First-principles data

formula & space group & functional & volume [Å³ per atom] \\
\hline
Nb$_{3}$Co$_{3}$GeSi$_{2}$ & P-6, no. 174 & r2SCAN & 13.6 \\